AlWSe2S2 (Cmmm)
functional: r2SCAN meta-GGA
remark: doubtful: the cell and its end members may not have kept one structure
mixing energy relative to WAlS4 and WAlSe4 in the Cmmm structure: -22.71 meV per atom